At the r2SCAN+rVV10 level, C$_{18}$H$_{10}$CuN$_{4}$O$_{4}$ [P$\bar{1}$] shows a mean Bader effective charge Q$_{B}$ of Cu of 1.21 e, a mean Bader effective charge Q$_{B}$ of C of 0.43 e, a mean Bader effective charge Q$_{B}$ of O of -1.24 e, a mean Bader effective charge Q$_{B}$ of N of -1.28 e and a mean Bader effective charge Q$_{B}$ of H of 0.11 e.